formula & case & theory & remark & result \\
\hline
InGaZnO₄ (amorphous, 6.9 surface OH per nm²) & surface O atom (bonded to H and In; donating an H bond to O; 0.4 Å above the adsorbate-free surface's top heavy atom) beside intact adsorbed SiMe2(NMe2)2, coverage 0.86 per nm² & r2SCAN+rVV10 & one small patch, and a learned potential made the glass; the surface is metastable, as it has a lower form; a bond of the surface opens & O-H bond distance 0.97 Å; O-In bond distance 2.03 Å; H···O distance of the donated hydrogen bond 2.18 Å \\
α-quartz SiO2(0001) with 9.7 geminal silanols per nm² & surface O atom (bonded to H and Si, and to Hf of the adsorbate; donating an H bond to O; 0.1 Å above the adsorbate-free surface's top heavy atom) beside the adsorbed product of the step O-H* + HfCl4 → O-HfCl3* + HCl, coverage 0.70 per nm² & r2SCAN+rVV10 & the product may have lower forms & O-H bond distance 0.99 Å; O-Si bond distance 1.67 Å; O–Hf bond length to the adsorbate 2.28 Å; H···O distance of the donated hydrogen bond 1.87 Å \\
hydroxylated α-Al2O3(0001), with 15.3 bridging OH per nm² & surface O atom (bonded to H and 2 Al, and to Ge of the adsorbate; donating 2 H bonds to O; 0.1 Å above the adsorbate-free surface's top heavy atom) beside intact adsorbed GeCl2, coverage 0.73 per nm² & r2SCAN+rVV10 & - & O-H bond distance 0.99 Å; distance from O to its nearest bonded Al neighbour 1.91 Å; largest bond length d(O–Al) 2.16 Å; O–Ge bond length to the adsorbate 2.05 Å; shortest donated H···O hydrogen-bond length 1.98 Å \\
HfO₂ (amorphous, 6.7 surface OH per nm²) & O atom (bonded to H and C; donating an H bond to O) of intact adsorbed EtCOOH, coverage 0.84 per nm² & r2SCAN+rVV10 & one small patch, and a learned potential made the glass & O-H bond distance 1.03 Å; O-C bond distance 1.31 Å; H···O distance of the donated hydrogen bond 1.57 Å; vertical offset Δz from the highest non-H atom of the pre-adsorption surface -1.2 Å \\
(OH + H)/Si(100)-(2×1) (one pair per dimer, all OH on one side of the row) & surface O atom (bonded to H and Si, and to Hf of the adsorbate; donating an H bond to O; level with the adsorbate-free surface's top heavy atom) beside intact adsorbed HfBr4, coverage 0.85 per nm² & r2SCAN+rVV10 & - & O-H bond distance 0.99 Å; O-Si bond distance 1.74 Å; O–Hf bond length to the adsorbate 2.24 Å; H···O distance of the donated hydrogen bond 1.88 Å \\